crystal	symmetry	case	method	result
Sr₂Pd₃As₃	Immm	(116) face	r²SCAN	vacuum work function 3.77 eV
ordered Sb₂Se₂.₂₅S₀.₇₅	P1̄	vanadium substituting for antimony	r²SCAN+rVV10, against HSE06's band edges	donor depth below Ec 0.86 eV; acceptor ionization energy 0.89 eV; energy separation between the deepest defect level and the nearest band edge 0.63 eV; defect PL peak position 0.41 eV; classical capture barrier height in the configuration coordinate diagram 0.09 eV
Cu₂GeTe₃	Imm2	-	r²SCAN	volume 27.1 A^3/atom
Ag2BeSnTe4	I-4	-	G0W0@r²SCAN (with r²SCAN's spin-orbit coupling added)	computed spin-orbit-corrected G0W0 minimum direct gap 1.07 eV; computed ΔEg (direct minus fundamental, SOC-corrected G0W0) 0.04 eV
NaBa₃O	Amm2	(011) face	the study of adsorption in BEEF-vdW (on RPBE's structures)	BEEF-vdW ensemble spread of the H* binding energy 0.15 eV
Ta₂Te₃	C2/m	-	vdW-DF-cx	computed energy gap 0.00 eV
CaPtCd	Pnma	(210) face	r²SCAN	surface energy per unit area 0.83 J/m²
BaZnB₂O₅	C2	-	HSE06	computed energy gap 5.46 eV